Calculated properties

When CoLa2MnO6 (R-3, rhombohedral) is calculated with DFT-PBEsol, the density is 7.172 g/cm³, the mean distance to the nearest neighbour is 2.015 Å, the lattice constant a is 5.466 Å, the lattice constant c is 13.09 Å and the mean distance from the Co site to its 6 nearest neighbours is 1.983 Å.

We ran DFT-PBEsol on ZrS (P63mc) and found that its density is 4.896 g/cm³, its mean distance to the nearest neighbour is 2.470 Å, its lattice constant a is 3.470 Å, its lattice constant c is 8.018 Å and its shortest distance from Zr to another atom is 2.470 Å.

When Y5CoLi4 (P4/mmm) is calculated with DFT-r2SCAN, the density is 3.582 g/cm³, the mean distance to the nearest neighbour is 3.144 Å, the lattice constant a is 3.581 Å, the lattice constant c is 19.20 Å and the mean distance from the Li site to its first shell of neighbours is 3.346 Å.

We ran DFT-r2SCAN on CoNb2Ni2Si4 (P3m1, trigonal) and found that its density is 6.043 g/cm³, its mean distance to the nearest neighbour is 2.351 Å, its lattice constant a is 3.747 Å, its lattice constant c is 10.72 Å and its mean distance from the Nb site to its 7 nearest neighbours is 2.638 Å.

When ScB12 (Fm-3m) is calculated with DFT-PBEsol, the density is 2.893 g/cm³, the mean distance to the nearest neighbour is 1.766 Å, the lattice constant a is 7.374 Å and the mean distance from the Sc site to its 24 nearest neighbours is 2.740 Å. Experimentally, ScB12 (Fm-3m) has a density of 2.836 g/cm³ (cubic, X-ray density) and a = 7.422 Å (UB12 type, X-ray powder diffraction).

We ran DFT-r2SCAN on AlAu2GaSSe3 (P1, triclinic) and found that its density is 6.588 g/cm³, its mean distance to the nearest neighbour is 2.364 Å, its lattice constant a is 6.314 Å, its lattice constant b is 6.339 Å, its lattice constant c is 6.456 Å and its mean distance from the Au site to its 4 nearest neighbours is 2.764 Å.

We ran DFT-r2SCAN on Cr3Ge2Ta3 (R32, rhombohedral) and found that its density is 12.13 g/cm³, its mean distance to the nearest neighbour is 2.498 Å, its lattice constant a is 6.879 Å, its lattice constant c is 8.458 Å and its mean distance from the Ta site to its 14 nearest neighbours is 2.834 Å.

When CaO8Sb4Sr (Cm, monoclinic) is calculated with r2SCAN+D3(BJ), the density is 5.142 g/cm³, the mean distance to the nearest neighbour is 2.025 Å, the lattice constant a is 19.20 Å, the lattice constant b is 4.112 Å, the lattice constant c is 6.126 Å and the β of the conventional cell is 97.28 °.